DFT results

We ran r²SCAN+rVV10 on Hf$_{0.5}$Zr$_{0.5}$O$_{2}$:Y,V (9.38 and 9.38 cat%, respectively) in the monoclinic P21/c phase (fully relaxed, single Hf$_{13}$Zr$_{13}$Y$_{3}$V$_{3}$O$_{64}$ SQS) and found that its lattice parameter β of the monoclinic cell is 98.3 degrees and its average volume per cation is 34.95 Å^3.
We ran r²SCAN+rVV10 on monoclinic (P21/c) HfO2 with Sr on 3.12% of the cation sites, compensating vacancies on 1.56% of the O sites and uncompensated vacancies on 3.12% of the O sites (stress-free, one quasi-random Hf31SrO61 cell) and found that its lattice parameter β of the monoclinic cell is 98.9 degrees and its average volume per cation is 34.26 Å^3.